First-principles data

NaCuS (Cmcm) was studied in r2SCAN+rVV10, where its ρ_calc equals 3.11 g cm⁻³, its energy relative to competing phases equals 96 meV/atom and its cohesion energy equals 3.49 eV/atom.